Simulation summary

[HSE06 on r²SCAN+rVV10 geometries] La_Zr–V_O pair at the 180° (100) DW in polar o-phase ZrO2 (Pca2_1), with the tetragonal pattern reversed and the polar layers in register, charge +1, defect at (0, 0, 0) and (0.25, -0.25, 0.25) of the non-polar parent's cell, 3-fold O site, one defect per 51 Å² of wall (remark: not checked against measurements; uncorrected for its images' field, which can attract the wall): size of its energy difference between the two domains = 0.001 eV
[ωB97M-V//ωB97X-D3(BJ)] gas-phase dissociative electron attachment e⁻ + TaCl4(acac) → TaCl4 + acac⁻, acac: acetylacetonato (remark: not checked against measurements): thermochemical threshold energy at 0 K = 1.53 eV